Calculated properties

AgMn3O8 (space group C2/m), at 600 K by r2SCAN+U → 100 × F_cubic/F_harmonic at classical thermal displacements 25, 4ph percentage of the scattering rate of heat-carrying modes 19, percentage of lattice thermal conductivity from wave-like tunnelling 23
La2MgNiO6 (space group R-3), at 600 K by r2SCAN+U → 100 × F_cubic/F_harmonic at classical thermal displacements 19, 4ph percentage of the scattering rate of heat-carrying modes 23, percentage of lattice thermal conductivity from wave-like tunnelling 32
CMg2 (space group Fm-3m), at 300 K by DFT (r2SCAN) → 100 × F_cubic/F_harmonic at classical thermal displacements 15, 4ph percentage of the scattering rate of heat-carrying modes 9, percentage of lattice thermal conductivity from wave-like tunnelling 3
CrB-type BNb (space group Cmcm), at 600 K by DFT (r2SCAN) → 100 × F_cubic/F_harmonic at classical thermal displacements 14, 4ph percentage of the scattering rate of heat-carrying modes 21, percentage of lattice thermal conductivity from wave-like tunnelling 0.00
BaMn2O8V2 (space group I41/acd), at 600 K by r2SCAN+U → 100 × F_cubic/F_harmonic at classical thermal displacements 22, 4ph percentage of the scattering rate of heat-carrying modes 16, percentage of lattice thermal conductivity from wave-like tunnelling 52
Cl6Cs2LiSc (space group R-3m), at 300 K by r2SCAN+rVV10 → 100 × F_cubic/F_harmonic at classical thermal displacements 23, 4ph percentage of the scattering rate of heat-carrying modes 14, percentage of lattice thermal conductivity from wave-like tunnelling 32
Ca2MgO3 (space group P-3m1), at 600 K by DFT (r2SCAN) → 100 × F_cubic/F_harmonic at classical thermal displacements 19, 4ph percentage of the scattering rate of heat-carrying modes 21, percentage of lattice thermal conductivity from wave-like tunnelling 11
Li6Nb2O11Sr3 (space group Pmma), at 300 K by DFT (r2SCAN) → 100 × F_cubic/F_harmonic at classical thermal displacements 18, 4ph percentage of the scattering rate of heat-carrying modes 7, percentage of lattice thermal conductivity from wave-like tunnelling 27